Calculated properties

formula & space group & system & theory & remark & result \\
\hline
orthorhombic rhodium silicide (RhSi) & No. 62 & indium impurity atoms dissolved, rich limits set by the pure elements or spontaneous vacancies, ignoring other compounds & r²SCAN & not checked against measurements & equilibrium activation energy of diffusion as an interstitial, from its most stable site (Rh-rich) 5.49 eV; equilibrium activation energy of diffusion as an interstitial, from its most stable site (Si-rich) 4.37 eV \\
cubic hafnium monocarbide (HfC) & No. 225 & silicon impurity atoms dissolved, rich limits set by the pure elements or spontaneous vacancies, ignoring other compounds & r²SCAN & not checked against measurements & equilibrium activation energy of diffusion as an interstitial, from its most stable site (Hf-rich) 6.15 eV; equilibrium activation energy of diffusion as an interstitial, from its most stable site (C-rich) 4.70 eV \\
cubic tantalum monocarbide (TaC) & No. 225 & tin impurity atoms dissolved, rich limits set by the pure elements or spontaneous vacancies, ignoring other compounds & optB86b-vdW on r2SCAN geometries & not checked against measurements & equilibrium activation energy of diffusion as an interstitial, from its most stable site (Ta-rich) 11.90 eV; equilibrium activation energy of diffusion as an interstitial, from its most stable site (C-rich) 12.49 eV \\
hexagonal tantalum mononitride (TaN) & No. 187 & iridium impurity atoms dissolved, rich limits set by the pure elements or spontaneous vacancies, ignoring other compounds & r²SCAN & not checked against measurements & equilibrium activation energy of diffusion as an interstitial, from its most stable site (Ta-rich) 9.66 eV; equilibrium activation energy of diffusion as an interstitial, from its most stable site (N-rich) 12.31 eV \\
orthorhombic titanium disilicide (TiSi$_{2}$) & No. 63 & palladium impurity atoms dissolved, rich limits set by the pure elements or spontaneous vacancies, ignoring other compounds & RPBE on r2SCAN geometries & not checked against measurements & equilibrium activation energy of diffusion as an interstitial, from its most stable site (Ti-rich) 5.22 eV; equilibrium activation energy of diffusion as an interstitial, from its most stable site (Si-rich) 4.53 eV \\
cubic trimolybdenum silicide (Mo$_{3}$Si) & No. 223 & lithium impurity atoms dissolved, rich limits set by the pure elements or spontaneous vacancies, ignoring other compounds & RPBE on r2SCAN geometries & not checked against measurements & equilibrium activation energy of diffusion as an interstitial, from its most stable site (Mo-rich) 4.70 eV; equilibrium activation energy of diffusion as an interstitial, from its most stable site (Si-rich) 4.73 eV \\
Nb4N3 & I4/mmm & dissolved Ti, rich limits set by the pure elements or spontaneous vacancies, ignoring other compounds & optB86b-vdW on r2SCAN geometries & not checked against measurements & equilibrium activation energy of diffusion as an interstitial, from its most stable site (Nb-rich) 8.51 eV; equilibrium activation energy of diffusion as an interstitial, from its most stable site (N-rich) 10.52 eV \\
MoSi2 & I4/mmm & dissolved Ga, rich limits set by the pure elements or spontaneous vacancies, ignoring other compounds & r²SCAN & not checked against measurements; may not be converged with the cell's size; this route is in doubt & equilibrium activation energy of diffusion as an interstitial, from its most stable site (Mo-rich) 6.17 eV; equilibrium activation energy of diffusion as an interstitial, from its most stable site (Si-rich) 5.46 eV \\
cubic trinickel silicide (Ni$_{3}$Si) & No. 221 & magnesium impurity atoms dissolved, rich limits set by the pure elements or spontaneous vacancies, ignoring other compounds & optB86b-vdW on r2SCAN geometries & not checked against measurements & equilibrium activation energy of diffusion as an interstitial, from its most stable site (Ni-rich) 5.58 eV; equilibrium activation energy of diffusion as an interstitial, from its most stable site (Si-rich) 5.16 eV \\
hexagonal tungsten carbide (WC) & No. 187 & tantalum impurity atoms dissolved, rich limits set by the pure elements or spontaneous vacancies, ignoring other compounds & optB86b-vdW on r2SCAN geometries & not checked against measurements; this route is in doubt & equilibrium activation energy of diffusion as an interstitial, from its most stable site (W-rich) 14.96 eV; equilibrium activation energy of diffusion as an interstitial, from its most stable site (C-rich) 15.45 eV \\
cubic tungsten mononitride (WN) & No. 221 & potassium impurity atoms dissolved, rich limits set by the pure elements or spontaneous vacancies, ignoring other compounds & r²SCAN & not checked against measurements & equilibrium activation energy of diffusion as an interstitial, from its most stable site (W-rich) 3.44 eV; equilibrium activation energy of diffusion as an interstitial, from its most stable site (N-rich) 3.44 eV \\
trigonal tantalum hemicarbide (Ta$_{2}$C) & No. 164 & germanium impurity atoms dissolved, rich limits set by the pure elements or spontaneous vacancies, ignoring other compounds & RPBE on r2SCAN geometries & not checked against measurements & equilibrium activation energy of diffusion as an interstitial, from its most stable site (Ta-rich) 5.03 eV; equilibrium activation energy of diffusion as an interstitial, from its most stable site (C-rich) 5.74 eV \\
NiSi2 & Fm-3m & dissolved Cr, rich limits set by the pure elements or spontaneous vacancies, ignoring other compounds & r²SCAN & not checked against measurements & equilibrium activation energy of diffusion as an interstitial, from its most stable site (Ni-rich) 5.11 eV; equilibrium activation energy of diffusion as an interstitial, from its most stable site (Si-rich) 5.16 eV \\
hexagonal niobium disilicide (NbSi$_{2}$) & No. 180 & zinc impurity atoms dissolved, rich limits set by the pure elements or spontaneous vacancies, ignoring other compounds & RPBE on r2SCAN geometries & not checked against measurements & equilibrium activation energy of diffusion as an interstitial, from its most stable site (Nb-rich) 3.98 eV; equilibrium activation energy of diffusion as an interstitial, from its most stable site (Si-rich) 3.19 eV \\
trigonal diniobium nitride (Nb$_{2}$N) & No. 162 & manganese impurity atoms dissolved, rich limits set by the pure elements or spontaneous vacancies, ignoring other compounds & PBEsol on r2SCAN geometries & not checked against measurements & equilibrium activation energy of diffusion as an interstitial, from its most stable site (Nb-rich) 3.44 eV; equilibrium activation energy of diffusion as an interstitial, from its most stable site (N-rich) 5.05 eV \\
orthorhombic titanium monosilicide (TiSi) & No. 62 & chromium impurity atoms dissolved, rich limits set by the pure elements or spontaneous vacancies, ignoring other compounds & PBEsol on r2SCAN geometries & not checked against measurements & equilibrium activation energy of diffusion as an interstitial, from its most stable site (Ti-rich) 3.80 eV; equilibrium activation energy of diffusion as an interstitial, from its most stable site (Si-rich) 4.56 eV \\
Ta4N5 & I4/m & dissolved W, rich limits set by the pure elements or spontaneous vacancies, ignoring other compounds & RPBE on r2SCAN geometries & not checked against measurements & equilibrium activation energy of diffusion as an interstitial, from its most stable site (Ta-rich) 5.50 eV; equilibrium activation energy of diffusion as an interstitial, from its most stable site (N-rich) 7.27 eV \\
MoC & P-6m2 & dissolved Rh, rich limits set by the pure elements or spontaneous vacancies, ignoring other compounds & RPBE on r2SCAN geometries & not checked against measurements & equilibrium activation energy of diffusion as an interstitial, from its most stable site (Mo-rich) 7.92 eV; equilibrium activation energy of diffusion as an interstitial, from its most stable site (C-rich) 8.28 eV \\
cubic titanium mononitride (TiN) & No. 225 & rhodium impurity atoms dissolved, rich limits set by the pure elements or spontaneous vacancies, ignoring other compounds & optB86b-vdW on r2SCAN geometries & not checked against measurements & equilibrium activation energy of diffusion as an interstitial, from its most stable site (Ti-rich) 5.93 eV; equilibrium activation energy of diffusion as an interstitial, from its most stable site (N-rich) 7.36 eV \\
hexagonal palladium silicide (Pd$_{2}$Si) & No. 189 & antimony impurity atoms dissolved, rich limits set by the pure elements or spontaneous vacancies, ignoring other compounds & RPBE on r2SCAN geometries & not checked against measurements; a lower, disordered structure isn't counted; this route is in doubt & equilibrium activation energy of diffusion as an interstitial, from its most stable site (Pd-rich) 5.06 eV; equilibrium activation energy of diffusion as an interstitial, from its most stable site (Si-rich) 3.10 eV \\
IrO2 & P42/mnm & dissolved Sb, rich limits set by the pure elements or spontaneous vacancies, ignoring other compounds & optB86b-vdW on r2SCAN geometries & not checked against measurements; this route is in doubt & equilibrium activation energy of diffusion as an interstitial, from its most stable site (Ir-rich) 6.73 eV; equilibrium activation energy of diffusion as an interstitial, from its most stable site (O-rich) 9.56 eV \\